Calculated properties

Formula, Symmetry, System, Theory, Remark, Result
CrAsSe, P2_13, -, GGA-PBEsol, -, largest spin moment on one atom 2.858 μB; Poisson's ratio (Hill average) 0.258; longitudinal speed of sound in a polycrystal 5.318 km/s; transverse speed of sound in a polycrystal 3.038 km/s; elastic Debye temperature 381.8 K
NpSbTe, P4/nmm, -, HISS, -, largest spin moment on one atom 3.813 μB
Al2AsSb, P3m1, "neutral Sb vacancy (site 1 of 2), 32-atom cell", r²SCAN+D3(BJ)-ATM, -, largest spin moment on one atom 0.172 μB
Pb2HgSr4, R-3m, "Lu_Sr (7-fold site), 1 in every 16 substituted", HSE, -, largest spin moment on one atom 0.115 μB
AlGa5In2P8, P3m1, "V_P[0] (site 6 of 8), calculated in a cell of 48 atoms", r²SCAN, -, largest spin moment on one atom 0.098 μB
Pt3V2S3Se7, -, sheet, r²SCAN, -, largest spin moment on one atom 1.265 μB
Bi2MnMgS4Cl2, C2/m, -, GGA-PBEsol, not the ground state, largest spin moment on one atom 4.195 μB
MnOF2 (010), P2_1/c, t_film = 7.4 Å, r²SCAN, -, largest spin moment on one atom 4.042 μB
pyrochlore gadolinium hafnate, -, -, GGA-PBEsol, -, largest spin moment on one atom 6.855 μB
ZnBeS2, I-42d, "Cu_Zn, 1 in every 8 substituted", PBEsol+SOC, -, "largest spin moment on one atom 0.301 μB; largest orbital moment on one atom, in size 0.038 μB"
LiH2AsOF6, Imma, "V_H[0], calculated in a cell of 44 atoms", AM05, "doubtful: differences from other cells or methods may come from unequal k-meshes, smearings or other settings", largest spin moment on one atom 0.891 μB
V2Sc2O7, C2/m, -, r²SCAN, -, largest spin moment on one atom 0.834 μB